Calculated properties

- BaCaS2 (R-3m), +1.6% biaxial strain in the (0001) plane: PBEsol strain energy per atom 3.425 meV atom⁻¹, mean biaxial stress (tension positive) 1.326 GPa
- Al2P (#164): PET-OMat-S (machine-learned potential) (remark: without LO-TO splitting) highest phonon wavenumber at q = 0 (without LO–TO splitting) 325 cm⁻¹
- Li2O3Pt (#12), at p = 5 GPa: r²SCAN atomic volume 9 Å³/atom
- C2HfW2 (#71), at the lattice parameters of TiW2C2: HSE12s+SOC theoretical E_g 0.0 eV